Simulation summary

The (110) surface of Li4CaZn [Cmmm] was studied in RPBE, where its adsorption energy of whole N2 in RPBE equals -1.34 eV.
Within r2SCAN meta-GGA, Lu7TlGe4O20 [Pc, #7] is found to have a volume of 13.8 Å³/atom.
Within HSE06 hybrid DFT, AlMnAgBaS4 [I-4, #82] is found to have a calculated least direct gap of 2.57 eV, a calculated band gap with spin-orbit coupling of 2.57 eV, a density of 4.05 g/cm³ and an energy above competing phases of 23 meV/atom.
Zn3CdP8 [C2, #5] was studied in r2SCAN+rVV10, where its shear modulus equals 42 GPa and its Young's modulus equals 106 GPa.